First-principles data

| formula | symmetry | system | method | strain normal to the (0001) plane [%] |
|---|---|---|---|---|
| Sr2Cu2Al | R-3m | -2.4% biaxial strain in the (0001) plane | r2SCAN | 0.032 |
| NbW3S5Te3 | P3m1 | +3% biaxial strain in the (0001) plane | r²SCAN+D3(BJ) | -1.038 |
| GeAs2Te4 | R-3m, no. 166 | -0.5% biaxial strain in the (0001) plane | r²SCAN+rVV10 | 0.573 |
| In2Al4As5Bi | P3m1, no. 156 | -0.75% biaxial strain in the (0001) plane | HSE06 | 0.355 |
| CsScMnI6 | P312 | -1.5% biaxial strain in the (0001) plane | PBEsol | 1.728 |
| As2Ga2S3Te3 | R3m, no. 160 | -1% biaxial strain in the (0001) plane | r²SCAN+rVV10 | 0.997 |
| MgMoN2 | P6_3/mmc, no. 194 | +1.5% biaxial strain in the (0001) plane | PBEsol | -0.503 |
| Cd2Zn5Te7 | R3m | +1% biaxial strain in the (0001) plane | r2SCAN | -0.614 |
| Ca2Al2Te5 | P-3m1 | +0.8% biaxial strain in the (0001) plane | HSE06+D3 | -0.500 |
| NbMo3Se7Te | P3m1, no. 156 | +1% biaxial strain in the (0001) plane | r²SCAN+D3(BJ) | -0.403 |
| Sr3MnN3 | P63/m | -1% biaxial strain in the (0001) plane | r2SCAN | 0.632 |
| Hf2Sn3S2Se8 | P3m1, no. 156 | +3% biaxial strain in the (0001) plane | HSE06+D3 | -1.946 |
| TaNb5C6 | R32 | -1.5% biaxial strain in the (0001) plane | r2SCAN | 0.560 |
| SnPbSi4CGe5 | R3 | +0.8% biaxial strain in the (0001) plane | r2SCAN | -0.288 |
| Ti3MoN4 | R-3m, no. 166 | +3% biaxial strain in the (0001) plane | r2SCAN | -2.560 |
| Y4HfZr3O14 | R-3m, no. 166 | +1.5% biaxial strain in the (0001) plane | r2SCAN | -1.102 |